DFT results

Formula	System	Theory	Remark	Ea,rev (from separately adsorbed products) [eV]	TS energy vs. gas-phase reactant [eV]	ETS(covered) − ETS(clean), both relative to the gas phase [eV]
H-precovered Mo(110) (10.7 × 10¹⁴ H cm⁻²): H2* → 2 H*	slab cell with a surface area of 1.12 nm²	optB88-vdW//rev-vdW-DF2	the same calculation in rev-vdW-DF2 missed its lab check on clean surfaces' barriers	1.09	-0.10	0.17